Computed values

1. the reaction TiF3* → TiF2* + F* on Al-terminated γ-TiAl(110): RPBE//rev-vdW-DF2 (remark: this method puts whole depositions too far uphill; may include the slab's own magnetism) ΔE_r (each adsorbed species calculated separately) 0.46 eV
2. Er-substituted polar orthorhombic HfO2 with Er on 6.25% of cation sites and 1.56% of the O sites vacant to compensate it, (111) film at +2% biaxial strain, one quasi-random Hf30Er2O63 cell, single domain, axis 1 the long one and 3 along the polarization as counted from fluorite: DFT-LDA (remark: not checked against measurements) stiffness matrix element C11 348 GPa, stiffness matrix element C22 386 GPa, stiffness matrix element C33 383 GPa, stiffness matrix element C23 123 GPa, stiffness matrix element C13 105 GPa, stiffness matrix element C12 133 GPa
3. Si–O bond cleavage in SiF3-OB(OH)2 (a borosilicate glass cluster model) by HF2⁻ in aqueous solution, 3 further explicit waters, etchant at 1 mol/L, associative path: ωB97M-V/SMD//B3LYP-D4 (remark: this method missed its lab check) electronic part (gas phase) of the Gibbs activation barrier at 25 °C 43.3 kJ mol⁻¹, continuum solvation component of the Gibbs free energy barrier at 25 °C -23.5 kJ mol⁻¹, ZPE correction to the activation free energy at 25 °C -1.9 kJ mol⁻¹, thermal enthalpy part of the Gibbs energy barrier at 25 °C -0.7 kJ mol⁻¹, activation entropy term −TΔS‡ at 25 °C 2.2 kJ mol⁻¹
4. alpha-Ga2O3 (space group R-3c), interstitial Si: r²SCAN with HSE06 band edges (remark: a lower state may be missing; an unsure finite-size correction; such peaks were too low in GaN) peak photon energy emitted if hole capture by the +2 charge state is radiative 1.92 eV
5. low quartz (SiO2), B_Si–Mg_Si pair, charge -2, spin 1/2, about C1 symmetry, nucleus: O with 1 B at 1.45 Å and 1 Si at 1.59 Å, 2.3 Å from the atom with the most spin: PBEsol on HSE06 geometries ¹⁷O Fermi contact term -12.2 MHz, oxygen-17 anisotropic hyperfine constant b, defined by A∥ = a + 2b -16.1 MHz, eQV_zz/h at the ¹⁷O nucleus -5.10 MHz, Voronoi atomic spin population ρ 0.096 electrons
6. Al3Ir (space group P63/mmc, No. 194), vacancies created by randomly removing Ir atoms, 6.2 per 100 lattice sites, or 25% of the Ir sites: GGA-PBEsol (remark: the perfect host distorts too; many defects may have changed form on relaxing) closest Ir···Ir contact 3.98 Å, shortest Ir–Al distance 2.40 Å, closest Al···Al contact 2.51 Å
7. w-AlN(0001) capacitor (Au(111) electrodes, shorted, V = 0), 8 cation planes thick, fcc Au strained to fit the film, abrupt single-domain model: LDA on r²SCAN+rVV10 geometries (remark: the same calculation in HSE06 missed its lab check; the electrode is strained by up to 6.6%) n-type Schottky barrier with polarisation pointing away from the interface 3.65 eV, Schottky barrier for electrons Φ_Bn (P toward the contact) 2.59 eV, Φ_p (P pointing away from the interface) 0.64 eV, hole Schottky barrier height with polarization pointing toward the interface 1.70 eV
8. a-InGaZnO4 at a low density of 5.24 g/cm³, O atom (bonded to 1 Ga and 3 Zn; 3.39 Å from the defect) at an O vacancy holding one H (charge +1; as H on metal; the missing O was bonded to 2 In and 2 Zn; nearest metals In at 2.2 Å, Zn at 2.3 Å, Zn at 3.2 Å, In at 3.3 Å and Ga at 3.5 Å): LAK on r²SCAN geometries (remark: such values missed their lab check; a learned potential made the glass; includes a lasting rearrangement of the glass) oxygen-17 quadrupolar coupling C_Q -2.72 MHz
9. gas-phase ion-pair formation e⁻ + TiCp(OMe) → TiCp⁺ + OCH3⁻ + e⁻: ωB97M-V//ωB97X-D3(BJ) (remark: not checked against measurements) 0 K thermochemical threshold energy 8.93 eV
10. dissociation of adsorbed CH3CHOH into adsorbed CH2CHOH and H on Cu(111): r²SCAN+rVV10//rev-vdW-DF2 (remark: not checked against measurements) ΔE_r (each adsorbed species calculated separately) -0.10 eV
11. W (110), bare, reaction [C5H7O2]* + Zr(NMe2)4 → NMe2* + [C5H7O2]Zr(NMe2)3* (Zr(NMe2)4 = tetrakis(dimethylamido)zirconium) at a full inhibitor layer of acetylacetone (enol) (bound by Hacac → C5H7O2* + ½ H2; 2.7 per nm²), 1.48 nm² cell, gas at 10 Pa: transition-state theory on rev-vdW-DF2//r²SCAN+rVV10 (remark: not checked against measurements; a higher saddle may lie on the way; the product can fall back, so it assumes a further step that takes 1 s; with estimated vibrations) log10 of the net rate per site in s⁻¹ at 150 °C, ignoring competing reactions -35.5, log10 of the net rate per site in s⁻¹ at 250 °C, ignoring competing reactions -30.1, log10 of the net rate per site in s⁻¹ at 350 °C, ignoring competing reactions -26.5
12. SiO2/Si(001) stack, O atom (bonded to 2 Si at 1.60 Å with an angle of 152°; 3.9 Å from the defect's centre; 2.6 Å into the amorphous SiO2 from the interface) at an O vacancy (charge 0; 3.9 Å into the amorphous SiO2 from the interface) in a stack: r²SCAN ΔSCF on HSE06 geometries (remark: atoms' shifts narrowly missed their lab check; one small model of the interface) O 1s chemical shift relative to the same atom in the absence of the defect -0.10 eV